First-principles data

Ag2AlBO4 in I-4, #82 / the study of doping limits (r2SCAN, against HSE06's band edges) / depth of the n-type pinning level below the bottom of the conduction band 0.77 eV / E_pin(p-type) − E_VBM -0.13 eV
Cd2Sn2Sb3P in C2 / the study of doping limits (r2SCAN+rVV10, against HSE06's band edges) / depth of the n-type pinning level below the bottom of the conduction band -0.36 eV / E_pin(p-type) − E_VBM -0.13 eV